Simulation summary

Formula & System & Functional & Remark & Result \\
\hline
hydrogen-passivated Si(100)-2×1 surface with a single H on every dimer atom & C atom (in C6H14O3V; bonded to 3 H and C; one of 4 alike) of the adsorbed product of the step Si-H* + VO(OiPr)3 → Si-VO(OiPr)2* + iPrOH, adsorbate coverage of 0.85 per nm² & PBEsol ΔSCF on r2SCAN+rVV10 geometries & not checked against measurements; the product may have lower forms & core-level C 1s binding-energy shift (relative to C bonded to 3 H and C in gaseous VO(OiPr)3) -0.57 eV \\
bare α-Al2O3(1-102) & C atom (bonded to 3 H and Si; one of 3 alike) of intact adsorbed SiMe3Cl, coverage 0.82 per nm² & PBEsol ΔSCF on r2SCAN+rVV10 geometries & not checked against measurements; at best metastable, as a reacted form is lower & C 1s core-level shift with respect to C bound to 3 H and Si in gaseous trimethylchlorosilane -0.41 eV \\
amorphous SiO$_2$ with 4.1 OH groups/nm² & C atom (in a molecule with no bond to the surface; bonded to 3 H and C; C-C 1.50 Å; one of 2 alike) of intact adsorbed (2,4-dimethylpentadienyl)(ethylcyclopentadienyl)ruthenium, adsorbate coverage of 0.69 per nm² & PBEsol ΔSCF on r2SCAN+rVV10 geometries & not checked against measurements; one small patch, and a learned potential made the glass; the surface is metastable, as it has a lower form & core-level C 1s binding-energy shift (relative to C bonded to 3 H and C in gaseous Ru(EtCp)(dmpd), C-C 1.50 Å) 0.04 eV \\
clean m-HfO$_2$($\bar{1}$11) & C atom (bonded to H, 2 C and Zr; one of 5 alike) of intact adsorbed ZrCp(NMe2)3, adsorbate coverage of 0.76 per nm² & r2SCAN ΔSCF on r2SCAN+rVV10 geometries & not checked against measurements & ΔBE(C 1s) vs. gas-phase ZrCp(NMe2)3 C bonded to H, 2 C and Zr -0.07 eV; initial-state part of the C 1s shift (relative to C bonded to H, 2 C and Zr in gaseous ZrCp(NMe2)3) 0.84 eV; final-state (screening) part of the C 1s shift (relative to C bonded to H, 2 C and Zr in gaseous ZrCp(NMe2)3) -0.91 eV \\
O-covered Ir(111) (0.25 ML, fcc sites, 2×2) & C atom (in C10H10Co2O4; bonded to O and 2 Co, and to Ir of the surface) of reacted dicobalt hexacarbonyl tert-butylacetylene (split into C10H10Co2O4 (on Ir), CO (on Ir and O) and CO2 (with O from the slab, with no bond to the surface)), adsorbate coverage of 0.98 per nm² & PBEsol ΔSCF on r2SCAN+rVV10 geometries & not checked against measurements; other products may be lower & core-level C 1s binding-energy shift (relative to C bonded to O and Co in gaseous CCTBA, a mean over 6 such atoms, after adding the adsorbate-free surface's work function) -1.95 eV \\
adsorbate-free Cu (100) facet & C atom (in CO; bonded to O, and to 4 Cu of the surface) of the adsorbed product of the step CoCp(CO)2 → Co(C5H5)(CO)* + CO*, adsorbate coverage of 0.99 per nm² & r2SCAN ΔSCF on r2SCAN+rVV10 geometries & not checked against measurements; the product may have lower forms & C 1s binding energy shift vs. C bound to O and Co in gaseous CpCo(CO)2 (adsorbate-free surface's work function added) -2.74 eV; initial-state part of the C 1s shift (relative to C bonded to O and Co in gaseous CoCp(CO)2, after adding the adsorbate-free surface's work function) 0.76 eV; final-state (screening) part of the C 1s shift (relative to C bonded to O and Co in gaseous CoCp(CO)2, after adding the adsorbate-free surface's work function) -3.50 eV \\
SiO$_2$ film on (1$\bar{1}$00)-oriented 4H-SiC & C atom (bonded to 1 O at 1.52 Å and 3 Si at 1.89 to 1.93 Å; 2.1 Å from the defect's centre; 0.3 Å into the 4H-SiC from the interface) at interstitial H (charge +1; 1.3 Å into the amorphous SiO2 from the interface) in a stack & HSE06 ΔSCF & atoms' shifts narrowly missed their lab check; one small model of the interface & C 1s binding energy shift with respect to the same atom without the defect 1.23 eV \\
Ru(0001), with a full layer of H in fcc hollows & C atom (bonded to N and 3 C; one of 2 alike) of intact adsorbed SiH2(NHtBu)2, coverage 0.63 per nm² & r2SCAN ΔSCF on r2SCAN+rVV10 geometries & not checked against measurements; at best metastable, as a reacted form is lower; a charge-transfer final state, so the main line may lie higher & core-level C 1s binding-energy shift (relative to C bonded to N and 3 C in gaseous SiH2(NHtBu)2, after adding the adsorbate-free surface's work function) -0.41 eV; final-state (screening) part of the C 1s shift (relative to C bonded to N and 3 C in gaseous SiH2(NHtBu)2, after adding the adsorbate-free surface's work function) -1.42 eV \\
adsorbate-free Pt (111) facet & C atom (in CO; bonded to O, and to 3 Pt of the surface; one of 2 alike) of the adsorbed product of the step Co(C5H5)(CO)* → Co(C5H5)* + CO* (earlier: CoCp(CO)2 dissociates at its bond to CO), adsorbate coverage of 0.94 per nm² & RPBE ΔSCF on r2SCAN+rVV10 geometries & not checked against measurements; the program warned about the relaxation's electronic state; the product may have lower forms & C 1s binding energy shift vs. C bound to O and Co in gaseous CpCo(CO)2 (adsorbate-free surface's work function added) -1.30 eV \\
NH$_2$/NH-terminated β-Si$_3$N$_4$(0001) with 6.0 NH$_2$ nm⁻² and 6.0 NH nm⁻² & C atom (in C6H18N3Zr; bonded to 3 H and C; one of 2 alike) of the adsorbed product of the step N-Zr(NEtMe)3* + NH3 → N-Zr(NH2)(NEtMe)2* + HNEtMe (earlier: Zr(NEtMe)4 binds at N-H and loses NEtMe as HNEtMe), adsorbate coverage of 0.67 per nm² & PBEsol ΔSCF on r2SCAN+rVV10 geometries & not checked against measurements; the product may have lower forms & C 1s binding energy shift vs. C bonded to 3 H and C in gas-phase TEMAZ -1.40 eV \\